PBEsol gives CuNiCo (I4mm) (+2% biaxial strain in the (100) plane) an average volume per atom of 11.0 Å3/atom.
PBEsol predicts that Ge₃Si (P3m1) (+2.4% uniaxial strain along [1-100]) has an average volume per atom of 22.5 Å3/atom.
PBE+D3(BJ) predicts that WSSe (Pm) (-1.2% biaxial strain in the (001) plane) has an average volume per atom of 18.3 Å3/atom.
PBEsol predicts that InCo₂P (P2₁) has an average volume per atom of 13.5 Å3/atom.